Computed values

formula	space group	functional	remark	mixing energy relative to BaSrTi2O6 and BaSrHf2O6 in the P4/mmm structure [meV atom⁻¹]
orthorhombic BaSrHfTiO6	Pmmm	AM05	doubtful: it includes the strain energy of another functional's geometry	11.19